| formula | system | theory | remark | result |
|---|---|---|---|---|
| a-InGaZnO4 at a low density of 4.75 g/cm³ | Zn atom (bonded to 4 O; 3.75 Å from the defect) at an O vacancy (charge 0; the missing O was bonded to 2 Ga and 1 Zn; nearest metals Ga at 2.1 Å, Ga at 2.4 Å, Zn at 2.6 Å, In at 3.6 Å and In at 3.6 Å) | LAK on r2SCAN geometries | such values missed their lab check; a learned potential made the glass | C_Q(⁶⁷Zn) 27.1 MHz |
| amorphous indium gallium zinc oxide with an atomic ratio of In:Ga:Zn = 1:1:2 | Zn atom (bonded to 4 O; to 5 O without the defect; 2.35 Å from the defect) at an O vacancy holding one H (charge -1; as H on metal; the missing O was bonded to 2 In and 2 Zn; nearest metals In at 1.7 Å, Zn at 1.9 Å, Zn at 2.0 Å, Zn at 2.6 Å and Zn at 3.3 Å) | HSE06 on r2SCAN geometries | such values missed their lab check; a learned potential made the glass; it may ionize in a larger cell; metals trap two of the electrons, and in HSE06 such forms are almost never as stable as charge +1; includes a lasting rearrangement of the glass | C_Q(⁶⁷Zn) 31.1 MHz |
| amorphous In-Ga-Zn oxide (In:Ga:Zn = 1:1:4) | Zn atom (bonded to 5 O; 2.49 Å from the defect) at interstitial H (charge +1; as a hydroxyl; nearest metals In at 2.5 Å, Zn at 2.5 Å, Zn at 2.5 Å, Zn at 2.7 Å and In at 2.8 Å) | HSE06 on r2SCAN geometries | such values missed their lab check; a learned potential made the glass; includes a lasting rearrangement of the glass | C_Q(⁶⁷Zn) 17.4 MHz |
| amorphous indium gallium zinc oxide with an atomic ratio of In:Ga:Zn = 1:3:2 | Zn atom (bonded to 4 O; to 5 O without the defect; 3.65 Å from the defect) at an O vacancy (charge 0; the missing O was bonded to 2 Ga and 1 Zn; nearest metals Ga at 1.5 Å, Ga at 1.8 Å, Zn at 2.7 Å, Ga at 3.4 Å and Zn at 3.5 Å) | DFT-r2SCAN | such values missed their lab check; a learned potential made the glass | C_Q(⁶⁷Zn) 13.9 MHz; electric field gradient asymmetry parameter 0.18 |
| indium zinc oxide (amorphous, 1 In per 5 Zn) | Zn atom (bonded to 4 O; 2.97 Å from the defect) at an O vacancy (charge +2; the missing O was bonded to 4 Zn; nearest metals Zn at 1.7 Å, Zn at 2.1 Å, Zn at 2.9 Å, Zn at 2.9 Å and Zn at 3.0 Å) | DFT-r2SCAN | such values missed their lab check; a learned potential made the glass | C_Q(⁶⁷Zn) 16.7 MHz; electric field gradient asymmetry parameter 0.30 |
| amorphous indium gallium zinc oxide with an atomic ratio of In:Ga:Zn = 2:1:1 | Zn atom (neighbours O at 1.88, 2.04, 2.18 and 2.21 Å; H at 1.93 Å; nearest metal Ga at 2.85 Å; 1.93 Å from the defect) at an O vacancy holding one H (charge +1; as H on metal; the missing O was bonded to 2 In and 2 Zn; nearest metals Zn at 2.0 Å, In at 2.2 Å, In at 2.2 Å, Zn at 2.5 Å and Zn at 3.5 Å) | DFT-r2SCAN | such values missed their lab check; a learned potential made the glass; the sign means little, as η is near 1 | C_Q(⁶⁷Zn) -32.1 MHz; electric field gradient asymmetry parameter 0.90 |
| indium zinc oxide (amorphous, 1 In per 3 Zn) | Zn atom (bonded to 5 O at 1.97 to 2.17 Å), defect-free, quenched sample 1 | r2SCAN with semicore states | such values missed their lab check; a learned potential made the glass | C_Q(⁶⁷Zn) 14.0 MHz |
| gallium zinc oxide (amorphous, 1 Ga per 1 Zn) | Zn atom (bonded to 3 O; to 4 O without the defect; 2.62 Å from the defect) at an O vacancy (charge +2; the missing O was bonded to 2 Ga and 2 Zn; nearest metals Ga at 2.5 Å, Zn at 2.6 Å, Zn at 3.0 Å, Ga at 3.1 Å and Zn at 3.1 Å) | HSE06 on r2SCAN geometries | such values missed their lab check; a learned potential made the glass | C_Q(⁶⁷Zn) 52.2 MHz |
| amorphous In-Zn oxide (In:Zn = 1:2) | Zn atom (bonded to 4 O; 3.47 Å from the defect) at an O vacancy (charge 0; the missing O was bonded to 1 In and 3 Zn; nearest metals In at 1.3 Å, Zn at 1.7 Å, Zn at 2.4 Å, Zn at 2.6 Å and Zn at 3.5 Å) | DFT-r2SCAN | such values missed their lab check; a learned potential made the glass; the sign means little, as η is near 1 | C_Q(⁶⁷Zn) 23.7 MHz; electric field gradient asymmetry parameter 0.94 |
| amorphous indium gallium zinc oxide with an atomic ratio of In:Ga:Zn = 5:1:6 | Zn atom (bonded to 4 O; 3.64 Å from the defect) at an O vacancy (charge +2; the missing O was bonded to 2 In and 2 Zn; nearest metals In at 2.2 Å, Zn at 2.2 Å, Zn at 2.2 Å, In at 2.3 Å and Zn at 3.6 Å) | DFT-r2SCAN | such values missed their lab check; a learned potential made the glass; includes a lasting rearrangement of the glass | C_Q(⁶⁷Zn) -13.1 MHz; electric field gradient asymmetry parameter 0.74 |
| amorphous In-Ga-Zn oxide (In:Ga:Zn = 4:2:3) | Zn atom (bonded to 4 O at 1.96 to 2.08 Å), defect-free, quenched sample 5 | LAK on r2SCAN geometries | such values missed their lab check; a learned potential made the glass | C_Q(⁶⁷Zn) -19.8 MHz |